Simulation summary

| crystal | symmetry | functional | remark | ΔE_mix vs. Cm AlGaS2Se and Cm AlGaS2Te [meV atom⁻¹] |
|---|---|---|---|---|
| monoclinic Ga3Al3S6TeSe2 | Cm | optB86b-vdW | doubtful: it includes the strain energy of another functional's geometry | 1.715 |